compound  system  method  remark  result
splitting of chemisorbed SiCl2N(CH3)2 into adsorbed SiClN(CH3)2 and a chlorine adatom on Si-terminated Mo5Si3(110)  -  RPBE//rev-vdW-DF2  -  activation barrier from the adsorbed reactant 0.43 eV
transfer of C2H5 from Al(C2H5)2(Cp)* to the surface, leaving Al(C2H5)(Cp)* and C2H5*, on Al/Co-terminated CoAl(110)  -  optB88-vdW//rev-vdW-DF2  the same calculation in rev-vdW-DF2 missed its lab check; an adsorbate's ring lies on the surface, and has nearly left its metal; the program warned about an electronic state; the top lies below the separated reactants or products  activation barrier from the adsorbed reactant -0.01 eV
surface reaction SiI3OH(ad) → SiI3(ad) + OH(ad) on Si-terminated MoSi2(10-11) (hexagonal phase)  -  optB88-vdW//rev-vdW-DF2  the same calculation in rev-vdW-DF2 missed its lab check; the surface itself rearranges  activation barrier from the adsorbed reactant 0.79 eV; energy of the transition state relative to the gas-phase reactant -0.14 eV
surface reaction SiH3SiHSiH3* → SiH3SiH* + SiH3* on the Si termination of TiSi(210) indexed with b < c < a  -  rev-vdW-DF2  this method missed its lab check; an adsorbate has partly split  activation barrier from the adsorbed reactant 0.47 eV
reaction Co(iPr-amd)2* → Co(CH3CH(CH3)NC(CH2)NCH(CH3)CH3)(iPr-amd)* + H* on Si-terminated CoSi2(111) precovered with 4.0 CH3 per nm²  1.49 nm² cell, iPr-amd: N,N'-diisopropylacetamidinate  rev-vdW-DF2  this method missed its lab check on clean surfaces' barriers  activation barrier from the adsorbed reactant 1.37 eV; energy of the transition state relative to the gas-phase reactant 0.06 eV
rearrangement cyclo[C(CH3)N(CH3)SiHN(CH3)]* → SiHN(C(CH3)(NCH3))(CH3)* on Ni (111)  -  rev-vdW-DF2  this method missed its lab check; a lower path, on which other bonds change too, may exist  activation barrier from the adsorbed reactant 0.23 eV
surface reaction Ni(PF3)4(ads) → Ni(PF3)3(ads) + PF3(ads) on Al/Ni-terminated NiAl(110) with preadsorbed Ni at a coverage of 21.9 nm⁻²  1.64 nm² surface supercell  optB88-vdW//rev-vdW-DF2  the same calculation in rev-vdW-DF2 missed its lab check on clean surfaces' barriers; the program warned about an electronic state; only an estimate, as no saddle converged; further bonds break past the saddle  activation barrier from the adsorbed reactant 0.36 eV; energy of the transition state relative to the gas-phase reactant -0.39 eV; energy of the transition state less that on the clean surface, both relative to the gas -0.96 eV
reaction Ni(CH2CHCH2)(Cp)* → Ni(cyclo[CCHCHCHCH])(CH2CHCH2)* + H* on Ni/Si-terminated NiSi(111) precovered with 7.8 Ni per nm²  1.16 nm² surface supercell  RPBE//rev-vdW-DF2  an adsorbed state may be short-lived  activation barrier from the adsorbed reactant 0.81 eV
elementary step TiBr4* → TiBr3* + Br* on the Al termination of Al3Ti(110) at 17.1 nm⁻² H precoverage  1.4 nm² surface supercell  r²SCAN+rVV10//rev-vdW-DF2  the same calculation in rev-vdW-DF2 missed its lab check on clean surfaces' barriers; the layer rearranges into a higher form than its reference, and a lower one may exist; the search may have missed a lower arrangement of the layer  activation barrier from the adsorbed reactant 0.79 eV
SiH(CH3)3(ads) → SiH(CH3)2(ads) + CH3(ads) on I-covered Mo(110), initial I coverage 5.3 atoms nm⁻²  1.12 nm² surface supercell  r²SCAN+rVV10//rev-vdW-DF2  the same calculation in rev-vdW-DF2 missed its lab check on clean surfaces' barriers; the barrier may be too high, as the path starts above the reactants' lowest state; the layer rearranges into a higher form than its reference, and a lower one may exist; only an estimate, as no saddle converged  activation barrier from the adsorbed reactant 1.00 eV; energy of the transition state relative to the gas-phase reactant 0.64 eV; energy of the transition state less that on the clean surface, both relative to the gas 0.57 eV
reaction Rh(EtCp)(CO)2* → Rh(cyclo[C(CHCH3)CHCHCHCH])(CO)2* + H* on Rh(111) precovered with 1.3 (EtCp) per nm²  1.57 nm² surface supercell  RPBE//rev-vdW-DF2  -  activation barrier from the adsorbed reactant 0.81 eV; energy of the transition state relative to the gas-phase reactant -0.17 eV
the reaction Ru(PhEt)(chd)* → Ru(cyclo[C(CH2CH2)CHCHCHCHCH])(chd)* + H* on Ru(10-15) precovered with 1.2 PhEt per nm²  1.69 nm² cell, PhEt: ethylbenzene, chd: 1,3-cyclohexadiene  RPBE//rev-vdW-DF2  an adsorbate's ring lies on the surface, and has nearly left its metal  activation barrier from the adsorbed reactant 1.21 eV